DFT results

* clean (110) surface of molybdenum, surface Mo atom (bonded to H and 10 Mo; level with the adsorbate-free surface's top heavy atom; one of 4 alike) beside the adsorbed product of the step H2 → H* + H* (H2 dissociates at a bond to H), surface coverage 0.89 nm⁻²: r2SCAN+rVV10 (remark: the product may have lower forms) internuclear distance of the molybdenum-hydrogen bond 2.03 Å, lower end of the Mo–Mo bond-length range 2.67 Å, largest bond length d(Mo–Mo) 3.14 Å